DFT results

* Al₂GaN₄Sc (Cm, No. 8), neutral Sc self-interstitial (Scᵢ), 32-atom host supercell, chemical potentials taken from the elemental phases: PBEsol formation energy 4.0 eV
* alpha-N₄Si₃, neutral N monovacancy (V_N) (site 2 of 4), 28-atom supercell, Si-rich conditions: r²SCAN (remark: doubtful: it includes the strain energy of another functional's geometry) formation energy 4.0 eV
* TiPt8 (I4/mmm), neutral Pt vacancy (next to 11 Pt and 1 Ti), 27-atom cell, Pt-rich: PBE formation energy 1.4 eV
* AlAs, neutral antisite Al on the As sublattice (Al_As), 54-atom supercell, Al-rich conditions: SevenNet-l3i5 (machine-learned potential) formation energy 1.9 eV
* InAlSb2 (R3m), neutral Sb vacancy (next to 3 Al and 1 In), 28-atom cell, from the pure elements: SevenNet-l3i5 (machine-learned potential) formation energy 1.8 eV
* Sn3Si5C4Ge4 (P3m1), neutral Sn vacancy (next to 3 C), 48-atom cell, from the pure elements: PBEsol formation energy 0.8 eV
* MoSi₈Ti₃ (Imm2, No. 44), neutral antisite Mo on the Ti sublattice (Mo_Ti) (site 2 of 2), 36-atom host supercell, chemical potentials taken from the elemental phases: PET-OMat-S (machine-learned potential) formation energy 1.2 eV
* HfNbN2 (P-3m1), neutral Hf vacancy, 32-atom cell, from the pure elements: vdW-DF2 (remark: doubtful: it includes the strain energy of another functional's geometry) formation energy 0.6 eV
* Si₈Ti₃Zr (C222, No. 21), neutral antisite Si on the Ti sublattice (Si_Ti) (site 1 of 2), 24-atom host supercell, chemical potentials taken from the elemental phases: LDA formation energy 4.1 eV
* SSe₅Zn₆ (P1, No. 1), neutral antisite S on the Zn sublattice (S_Zn) (site 3 of 6), 24-atom host supercell, chemical potentials taken from the elemental phases: PET-OMat-S (machine-learned potential) formation energy 3.5 eV
* MoNbSSe₃ (P3m1, No. 156), neutral antisite Mo on the Se sublattice (Mo_Se) (site 3 of 3), 24-atom host supercell, chemical potentials taken from the elemental phases: rev-vdW-DF2 formation energy 3.5 eV
* GeSi4 (Cm), neutral Ge vacancy (site 2 of 2), 30-atom cell, Si-rich: LDA (remark: doubtful: it includes the strain energy of another functional's geometry) formation energy 3.7 eV
* Ba₂O₆SnZr (Fm-3m, No. 225), neutral Zr monovacancy (V_Zr), 40-atom host supercell, chemical potentials taken from the elemental phases: PBEsol formation energy 16.7 eV
* GeSi₆Sn (R3m, No. 160), neutral Sn monovacancy (V_Sn), 32-atom host supercell, chemical potentials taken from the elemental phases: PET-OMat-S (machine-learned potential) formation energy 2.9 eV
* OsTa₂V (Fm-3m, No. 225), neutral antisite vanadium on the Ta sublattice, 32-atom host supercell, chemical potentials taken from the elemental phases: PBE formation energy 0.2 eV
* Al₃InO₆ (R3, No. 146), neutral O self-interstitial (Oᵢ), 40-atom host supercell, chemical potentials taken from the elemental phases: MS2 (remark: doubtful: it includes the strain energy of another functional's geometry) formation energy 2.0 eV
* HfZrBr8 (P2), neutral Br vacancy (site 4 of 4), 30-atom cell, from the pure elements: PBE+D3(BJ) formation energy 3.6 eV
* MgCd3Se2Te2 (Pm), neutral Mg vacancy, 32-atom cell, from the pure elements: PBEsol formation energy 3.5 eV
* Ga₂SSe (P-3m1, No. 164), neutral Li interstitial (Liᵢ), 48-atom host supercell, chemical potentials taken from the elemental phases: PBE+D3(BJ) (remark: doubtful) formation energy -0.3 eV
* Hf₂NbO₈Zr (Amm2, No. 38), neutral O monovacancy (V_O) (site 4 of 6), 24-atom host supercell, chemical potentials taken from the elemental phases: PBEsol formation energy 5.2 eV
* SiTa₂ (I4/mcm, No. 140), neutral Ta monovacancy (V_Ta), 24-atom supercell, Ta-rich conditions: WC (remark: doubtful: it includes the strain energy of another functional's geometry) formation energy 3.2 eV
* PbSeTeZn (R3m, No. 160), neutral antisite Te on the Pb sublattice (Te_Pb), 28-atom host supercell, chemical potentials taken from the elemental phases: PBE+D3(BJ) formation energy 1.2 eV
* GeSi₃ (P3m1, No. 156), neutral Si monovacancy (V_Si) (site 6 of 12), 48-atom supercell, Si-rich conditions: r2SCAN+rVV10 (remark: doubtful: it includes the strain energy of another functional's geometry) formation energy 3.8 eV
* KMgP (P4/nmm), neutral Mg vacancy, 24-atom cell, from the pure elements: PBEsol formation energy 3.6 eV
* HfS₂Se₂W (P3m1, No. 156), neutral Se monovacancy (V_Se) (next to 3 Hf), 24-atom host supercell, chemical potentials taken from the elemental phases: PET-MAD-S 1.6 (machine-learned potential) (remark: doubtful: it includes the strain energy of another functional's geometry) formation energy 2.2 eV
* MgO₂Zn (Amm2, No. 38), neutral H interstitial (Hᵢ), in-plane strain: -0.5% biaxial, plane: (10-10), cell size: 32 atoms, μ_i = μ_i(pure element): PBE (remark: doubtful: it includes the strain energy of another functional's geometry) formation energy 2.1 eV
* Mg₂O₇Zn₅ (R3m, No. 160), neutral Zn monovacancy (V_Zn) (site 1 of 5), 42-atom host supercell, chemical potentials taken from the elemental phases: PBE formation energy 5.5 eV
* Al₂As₃B (P3m1, No. 156), neutral Al monovacancy (V_Al) (site 2 of 2), 24-atom host supercell, chemical potentials taken from the elemental phases: r²SCAN (remark: doubtful: it includes the strain energy of another functional's geometry) formation energy 3.5 eV
* ClI₂Na₃ (P-3m1, No. 164), neutral Na monovacancy (V_Na) (next to 3 Cl and 3 I), 24-atom host supercell, chemical potentials taken from the elemental phases: SevenNet-l3i5 (machine-learned potential) formation energy 2.5 eV
* GaIn₅Se₄Te₂ (P3m1, No. 156), neutral antisite Se on the Te sublattice (Se_Te) (site 2 of 2), 36-atom host supercell, chemical potentials taken from the elemental phases: PBE+D3(BJ) formation energy -0.6 eV
* TaW2N3 (P-6m2), neutral W vacancy, 24-atom cell, from the pure elements: PET-MAD-S 1.6 (machine-learned potential) formation energy -2.5 eV
* AlGa₂N₃ (Imm2, No. 44), neutral antisite Al on the Ga sublattice (Al_Ga), 30-atom host supercell, chemical potentials taken from the elemental phases: PBE (remark: doubtful: it includes the strain energy of another functional's geometry) formation energy -2.0 eV